Computed values

Pd2Tl3 (P-3m1) ((10-10) biaxial strain, ε = -2.4%) was studied in DFT-HSE06, where its average volume per atom equals 21.9 Å³ per atom. Within GFN1-xTB (tight binding), r-BN ((0001) biaxial strain, ε = -0.75%) is found to have a strain-induced change in total energy of 3.582 meV/atom and an average in-plane stress (tensile positive) of -8.402 GPa.